Computed values

Within r2SCAN meta-GGA, InGaZnO4 (R3m) with Nb on 11.1% of the In sites (1.4×10²¹ cm⁻³) (crystal with Ga and Zn in separate layers, periodic array of neutral dopants, at the undoped r2SCAN lattice, site symmetry m, no spin-orbit coupling) (remark: not checked against measurements; another form is close in energy, and other methods may prefer it) is found to have a mean energy of the second-lowest minority-spin Nb d level in the conduction band (above the valence band edge) of 4.49 eV, a bottom of the second-lowest minority-spin Nb d level in the conduction band (above the valence band edge) of 4.28 eV, a top of the second-lowest minority-spin Nb d level in the conduction band (above the valence band edge) of 4.68 eV, a filling of the second-lowest minority-spin Nb d level in the conduction band of 0.0 % and a share on Nb of the second-lowest minority-spin Nb d level in the conduction band of 56 %.